Simulation summary

Calculations on the reaction Ti(N(CH3)2)3Cp(g) + 2 SiH2Cl2(g) → TiSi2(s) + CpH(g) + 3 CH3NCH2(g) + H2(g) + 4 HCl(g) with RPBE//rev-vdW-DF2 (remark: this method missed its lab check, putting depositions too far uphill) yield an electronic reaction energy of 5.91 eV, a reaction free energy with each gas at 1 bar (200 °C) of 1.34 eV, a reaction free energy with each gas at 1 bar (300 °C) of 0.51 eV and a reaction free energy with each gas at 1 bar (400 °C) of -0.33 eV.
Calculations on the reaction 3 WOF4(g) + 1/2 chd(g) → W(s) + 2 WF6(g) + 3 CO(g) + 2 H2(g) (chd: 1,3-cyclohexadiene) with optB88-vdW//rev-vdW-DF2 (remark: this method missed its lab check, putting depositions too far uphill) yield an electronic reaction energy of 5.70 eV, a reaction free energy with each gas at 1 bar (200 °C) of 2.99 eV, a reaction free energy with each gas at 1 bar (300 °C) of 2.53 eV and a reaction free energy with each gas at 1 bar (400 °C) of 2.07 eV.
With rev-vdW-DF2, we obtain for the reaction ZrCpCl3(g) + 35/2 Al(CH3)3(g) → ZrAl3(s) + 23/2 AlCp(g) + 3 AlCl(g) + 105/2 H2(g) (remark: this method missed its lab check, putting depositions too far uphill) an electronic reaction energy of 40.94 eV, a reaction free energy with each gas at 1 bar (200 °C) of 11.01 eV, a reaction free energy with each gas at 1 bar (300 °C) of 6.49 eV and a reaction free energy with each gas at 1 bar (400 °C) of 1.92 eV.
With optB88-vdW//rev-vdW-DF2, we obtain for MoCl4(g) + 10 SiH2Cl2(g) → MoSi2(s) + 8 SiHCl3(g) + 6 H2(g) (remark: this method missed its lab check, putting depositions too far uphill) an electronic reaction energy of -4.09 eV, a reaction free energy with each gas at 1 bar (200 °C) of -5.11 eV, a reaction free energy with each gas at 1 bar (300 °C) of -5.27 eV and a reaction free energy with each gas at 1 bar (400 °C) of -5.45 eV.
With RPBE//rev-vdW-DF2, we obtain for the reaction MoO2(acac)2(g) + 1/3 H2O(g) → Mo(s) + 19/3 CO(g) + 11/3 CH4(g) (acac: acetylacetonate) (remark: this method missed its lab check, putting depositions too far uphill) an electronic reaction energy of 4.95 eV, a reaction free energy with each gas at 1 bar (200 °C) of -2.00 eV, a reaction free energy with each gas at 1 bar (300 °C) of -3.30 eV and a reaction free energy with each gas at 1 bar (400 °C) of -4.59 eV.
Calculations on the reaction Ni(acac)2(g) + Si2H6(g) → Ni(s) + 2 SiH3OC(CH3)(CHC(CH3)(O))(g) (acac: acetylacetonate) with rev-vdW-DF2 (remark: this method missed its lab check, putting depositions too far uphill) yield an electronic reaction energy of -0.96 eV, a reaction free energy with each gas at 1 bar (200 °C) of -1.02 eV, a reaction free energy with each gas at 1 bar (300 °C) of -1.04 eV and a reaction free energy with each gas at 1 bar (400 °C) of -1.05 eV.
Calculations on the reaction Co(iPr-amd)2(g) + 4 SiH2Cl2(g) → CoSi2(s) + 2 SiHCl3(g) + 4 CH3CCH(g) + 2 CH3CN(g) + 8 H2(g) + N2(g) + 2 HCl(g) (iPr-amd: N,N'-diisopropylacetamidinate) with RPBE//rev-vdW-DF2 (remark: this method missed its lab check, putting depositions too far uphill) yield an electronic reaction energy of 10.18 eV, a reaction free energy with each gas at 1 bar (200 °C) of -1.42 eV, a reaction free energy with each gas at 1 bar (300 °C) of -3.41 eV and a reaction free energy with each gas at 1 bar (400 °C) of -5.42 eV.
With optB88-vdW//rev-vdW-DF2, we obtain for the reaction Ru(CH3)Cp(CO)2(g) + 2 HCHO(g) → Ru(s) + 3 C2H2(g) + 4 CO(g) + 3 H2(g) (remark: this method missed its lab check, putting depositions too far uphill) an electronic reaction energy of 8.99 eV, a reaction free energy with each gas at 1 bar (200 °C) of 3.30 eV, a reaction free energy with each gas at 1 bar (300 °C) of 2.31 eV and a reaction free energy with each gas at 1 bar (400 °C) of 1.31 eV.